DFT results

- Ba3Zn9In2 (space group Immm): r2SCAN meta-GGA interband ε2 (0.5 eV) 100, interband ε2 (0.75 eV) 67, interband ε2 (1 eV) 40, interband ε2 (1.25 eV) 34, interband ε2 (1.5 eV) 24, interband ε2 (2 eV) 23
- Ni2CoV2O8 (space group Cmce): HSE06 hybrid DFT sizes of the largest moments within atomic spheres (Co) 2.60 μB, sizes of the largest moments within atomic spheres (Ni) 1.70 μB